First-principles data

Task: estimate the r2SCAN+rVV10 result for an O atom (in C4O4W; bonded to C, and to 3 W of the surface) of the adsorbed product of the step W(CO)5* → W(CO)4* + CO* (earlier: W(CO)6 dissociates at its bond to CO) on clean W(110) surface (coverage 0.88 × 10¹⁴ cm⁻²) (remark: the product may have lower forms).
Answer: d(O–C) 1.40 angstrom, shortest O–W_surf bond distance 2.18 angstrom, maximum bond length r_max(O–W_surf) 2.43 angstrom and height relative to the topmost heavy atom of the surface before adsorption 1.6 angstrom

Q: What does r2SCAN+rVV10 give for an O atom (bonded to C; one of 5 alike) of intact adsorbed Mo(CO)6 on non-crystalline HfO2 carrying 6.7 fluorine atoms per nm² of surface (coverage 0.84 × 10¹⁴ cm⁻²) (remark: one small patch, and a learned potential made the glass; the surface is metastable, as it has a lower form)?
A: The d(O–C) is 1.14 angstrom and the height relative to the topmost heavy atom of the surface before adsorption is 3.7 angstrom.